First-principles data

compound & space group & theory & remark & result \\
\hline
Ba$_{15}$SrBi$_8$Al$_8$O$_{48}$ & R3m & r2SCAN & the magnetic order is undecided & largest atomic moment 0.27 μB; magnetisation 0.02 T; size of the spin polarisation at Fermi level 94 %; lead of parallel spins over the best other order 1 meV per magnetic atom \\
Ca6FeN5 & Pbcm & r2SCAN & - & largest atomic moment 2.16 μB; magnetisation 0.00 T; lead of parallel spins over the best other order -3 meV per magnetic atom \\
MnPdPt$_2$O$_6$ & Cmmm & r²SCAN+U & - & largest atomic moment 4.28 μB; magnetisation 0.00 T; lead of parallel spins over the best other order -14 meV per magnetic atom \\
ordered Hf$_{0.5}$Zr$_{0.5}$Au$_2$ & P4/mmm & r2SCAN & the magnetic order is undecided & largest atomic moment 0.22 μB; magnetisation 0.02 T; size of the spin polarisation at Fermi level 1 %; lead of parallel spins over the best other order 2 meV per magnetic atom \\
Ca3Al2Cr3O12 & Ia-3d & r²SCANh & - & largest atomic moment 1.52 μB; magnetisation 0.31 T \\
Fe4Ga11Ge & P2/m & r2SCAN & - & largest atomic moment 0.92 μB; magnetisation 0.00 T; size of the spin polarisation at Fermi level 0.00 %; lead of parallel spins over the best other order -11 meV per magnetic atom \\
KMoO$_3$ & Pm-3m & r2SCAN & the magnetic order is undecided & largest atomic moment 0.08 μB; magnetisation 0.03 T; size of the spin polarisation at Fermi level 4 %; lead of parallel spins over the best other order 0.0 meV per magnetic atom \\
LuYCo$_4$ & F-43m & r2SCAN & - & largest atomic moment 1.47 μB; magnetisation 0.53 T; size of the spin polarisation at Fermi level 70 %; lead of parallel spins over the best other order 50 meV per magnetic atom \\